Computed values

Formula & Case & Functional & Remark & out-of-plane IR intensity per cell [km/mol] \\
\hline
OSiMe3/OH-terminated a-SiO$_{2}$ (2.1 and 2.1 groups/nm², respectively) & band of the antisymmetric Si-O stretch of OH bonded to Si (mixed with the motion of the slab's own bonds; one mode per cell), A$_{cell}$ = 1.5 nm² & r2SCAN+rVV10 & not checked against measurements; one small patch, and a learned potential made the glass & 4.8 \\
H-covered Si(001)-2×1 & band of the Ge-H stretch of GeH bonded to three Si (one mode per cell) at the reacting site after the step H* + H* → H2(g) (with one atom from each of two neighbouring top atoms that aren't dimerised (SiH-H and GeH-H); each site atom also has an outer H), 2.4 nm² cell & r2SCAN+rVV10 & not checked against measurements; this method's intensities are noisy on Si and Ge, and weak ones by twofold or more; the product may have lower forms & 27 \\
amorphous Si3N4 with 4.3 NH2 and 4.3 NH per nm² & band of the antisymmetric N-H stretch of NH2 bonded to Si (the lower in wavenumber of 2 such; 2 modes per cell), 1.2 nm² cell & rev-vdW-DF2 & not checked against measurements; one small patch, and a learned potential made the glass & 3.1 \\